Calculated properties

crystal; method; remark; result
MoP(10-10)/ScTaO4(010) stack; r2SCAN+rVV10 with HSE06 band edges; this method failed a lab check: a barrier's change between two metals on one substrate; "Schottky barrier to the conduction band 1.78 eV; Schottky barrier to the valence band 4.01 eV"
Dy(10-10) on ZrSiO4(100); r2SCAN+rVV10; this method failed a lab check: work of separation; work per unit area to separate the interface into two free surfaces 1.67 J/m^2
InSb(110) on CsPbCl3(110); r2SCAN+rVV10; -; "work per unit area to separate the interface into two free surfaces 0.364 J/m^2; shortest nearest-neighbor distance across the interface 2.64 angstrom; dipole-induced potential shift at the interface 0.507 eV"
Pt2Te3(0001)/Cs2ZrCl6(110) stack, lattice match 2; r2SCAN+rVV10 with HSE06 band edges; this method failed a lab check: a barrier's change between two metals on one substrate; "Schottky barrier to the conduction band 1.31 eV; Schottky barrier to the valence band 3.61 eV"
RhGe on AlP(110); r2SCAN; -; interface energy E_int 0.809 J/m^2
Pnma BaCl2(001) on P63/mmc GaS(0001); r2SCAN+rVV10; -; "work per unit area to separate the interface into two free surfaces 0.236 J/m^2; shortest nearest-neighbor distance across the interface 3.32 angstrom; dipole-induced potential shift at the interface 0.134 eV"
1L-WSeS/1L-MoSeTe; r2SCAN+rVV10 with HSE06 band edges; this method failed a lab check: barrier for holes; valence band offset ΔE_v (positive if lower in WSeS) 0.845 eV
Fm-3m Ag(110) on Pnnm InS(010); r2SCAN+rVV10; -; "shortest nearest-neighbor distance across the interface 2.49 angstrom; dipole-induced potential shift at the interface -1.89 eV"
Ta2GaC(0001) on BaAg5(0001); r2SCAN+rVV10; -; "work per unit area to separate the interface into two free surfaces 2.97 J/m^2; shortest nearest-neighbor distance across the interface 2.77 angstrom; Φ(Ta2GaC) − Φ(BaAg5) 0.854 eV"
Zr9S2(001) on AgInTe2(001); r2SCAN+rVV10; this method failed a lab check: work of separation; work per unit area to separate the interface into two free surfaces 2.96 J/m^2
SnSe2(0001) on Si(100), lattice match 3; r2SCAN+rVV10; -; "shortest nearest-neighbor distance across the interface 2.37 angstrom; dipole-induced potential shift at the interface 0.772 eV"
AlInN2(010) [wurtzite (10-10)] on BaCu2Se2(100); r2SCAN+rVV10; -; "work per unit area to separate the interface into two free surfaces 1.87 J/m^2; shortest nearest-neighbor distance across the interface 1.85 angstrom; dipole-induced potential shift at the interface -0.422 eV"
Fm-3m NbN(100) on F-43m NbRuSb(100); r2SCAN+rVV10; this method failed a lab check: work of separation; work per unit area to separate the interface into two free surfaces 2.30 J/m^2
Cu3Al(100) on Ta3B2(110); r2SCAN+rVV10; -; "work per unit area to separate the interface into two free surfaces 3.92 J/m^2; shortest nearest-neighbor distance across the interface 2.56 angstrom; Φ(Cu3Al) − Φ(Ta3B2) 0.0310 eV"
BaHfN2(001) on MgO(100); r2SCAN+rVV10 with HSE06 band edges; -; "valence band offset ΔE_v (positive if lower in MgO) 1.76 eV; conduction band offset ΔE_c (positive if lower in MgO) -2.79 eV"
TiSi(001)/Ba2Bi2O5(100) stack; r2SCAN+rVV10 with HSE06 band edges; this method failed a lab check: a barrier's change between two metals on one substrate; "Schottky barrier to the conduction band 0.586 eV; Schottky barrier to the valence band 2.14 eV"